DFT results

* TiS (titanium(II) sulfide) in No. 187, +0.8% equibiaxial strain in (11-20): PBEsol+DMFT largest persistent d-electron local moment in the paramagnet 0.061 Bohr magnetons, largest unscreened (instantaneous) d-shell local moment 1.581 Bohr magnetons, mass enhancement m*/m 1.200
* V-Pd-Au compound VPd6Au2 in No. 12, strained +3% in shear between [001] and [010]: PBEsol+DMFT largest persistent d-electron local moment in the paramagnet 1.642 Bohr magnetons, largest unscreened (instantaneous) d-shell local moment 2.394 Bohr magnetons, mass enhancement m*/m 1.974
* Ni-Ga compound Ni5Ga3 in No. 65: PBEsol+DMFT largest persistent d-electron local moment in the paramagnet 0.068 Bohr magnetons, largest unscreened (instantaneous) d-shell local moment 0.995 Bohr magnetons, mass enhancement m*/m 1.342
* γ-Nb4N3 in I4/mmm, +1.5% uniaxial strain along [110], other dimensions held: PBEsol+DMFT largest persistent d-electron local moment in the paramagnet 0.059 Bohr magnetons, largest unscreened (instantaneous) d-shell local moment 1.631 Bohr magnetons, mass enhancement m*/m 1.106
* yttrium manganese nickel arsenide Y2MnNi4As3 in No. 115, same cell size and shape as Y2MnNi4P3: PBEsol+DMFT largest persistent d-electron local moment in the paramagnet 3.194 Bohr magnetons, largest unscreened (instantaneous) d-shell local moment 3.412 Bohr magnetons
* Mn-Co-Ni compound MnCo2Ni9 in No. 139, I4/mmm chemical order, 56% hetero-pairs: PBEsol+DMFT largest persistent d-electron local moment in the paramagnet 3.520 Bohr magnetons, largest unscreened (instantaneous) d-shell local moment 3.681 Bohr magnetons
* Y2Ni3MnGe4 in P-4m2, -2.4% biaxial strain in the (001) plane, other dimensions held: PBEsol+DMFT largest persistent d-electron local moment in the paramagnet 2.632 Bohr magnetons, largest unscreened (instantaneous) d-shell local moment 3.049 Bohr magnetons
* strontium cobalt tin germanide SrCoSn2Ge in No. 107: PBEsol+DMFT largest persistent d-electron local moment in the paramagnet 0.115 Bohr magnetons, largest unscreened (instantaneous) d-shell local moment 1.352 Bohr magnetons, mass enhancement m*/m 1.178
* manganese aluminum titanium oxide MnAl2TiO6 in No. 146, -0.5% equibiaxial strain in (0001): PBEsol+DMFT (remark: not the ground state) largest persistent d-electron local moment in the paramagnet 4.817 Bohr magnetons, largest unscreened (instantaneous) d-shell local moment 4.835 Bohr magnetons
* L21 CrCo2Ge: PBEsol+DMFT largest persistent d-electron local moment in the paramagnet 2.842 Bohr magnetons, largest unscreened (instantaneous) d-shell local moment 3.224 Bohr magnetons
* Sc-Mn-Ni compound Sc2MnNi3 in No. 65, -0.8% strain applied along the [001] axis: PBEsol+DMFT largest persistent d-electron local moment in the paramagnet 3.427 Bohr magnetons, largest unscreened (instantaneous) d-shell local moment 3.594 Bohr magnetons
* manganese zinc gallium oxide MnZnGa4O8 in No. 216, -2% equibiaxial strain in (111): PBEsol+DMFT largest persistent d-electron local moment in the paramagnet 4.821 Bohr magnetons, largest unscreened (instantaneous) d-shell local moment 4.840 Bohr magnetons